Simulation summary

## orthorhombic Sc3SbIn2F14 (Imm2)
DFT-PBEsol results
median energy of the optical transitions: 7.458 eV
hole mass (harmonic mean over directions): 1.459 m_e

## trigonal BaZn2As2 (P-3m1)
optB88-vdW results
median energy of the optical transitions: 2.759 eV

## orthorhombic CuAsN2 (Fdd2), I-4 order
DFT-HSE06 results
median energy of the optical transitions: 6.152 eV

## orthorhombic Al4CO4 (Cmc2_1), +6.75% shear strain between [010] and [100]
DFT-r2SCAN results
median energy of the optical transitions: 9.740 eV
energy relative to the unstrained cell: 11.65 meV/atom
shear stress: 4.486 GPa

## monoclinic CuBSSe (Cc), +1.6% biaxial strain in the (100) plane
mBJ results
median energy of the optical transitions: 6.088 eV

## AuAlS2 (R3m)
HSE06+BSE results
median energy of the optical transitions: 5.176 eV

## Pb2ZnGe2O7 (P-421m)
DFT-PBEsol results
median energy of the optical transitions: 6.806 eV

## monoclinic H4CuO2F2 (C2/m)
HSE12s results
remark: doubtful: the result may have an error that comes from the set-up or the analysis
median energy of the optical transitions: 20.34 eV

## tetragonal AlIn2GaN4 (I-4)
DFT-r2SCAN results
median energy of the optical transitions: 6.780 eV

## tetragonal W3MoO12 (I4mm)
DFT-PBEsol results
median energy of the optical transitions: 4.039 eV

## monoclinic PbS2O8 (C2/m)
TASK results
median energy of the optical transitions: 6.683 eV

## monoclinic SiSSe (P2_1/c), +2% uniaxial strain along [001]
r²SCAN+D3(BJ) results
median energy of the optical transitions: 6.849 eV
energy relative to the unstrained cell: 1.614 meV/atom
uniaxial stress, positive in tension: 1.083 GPa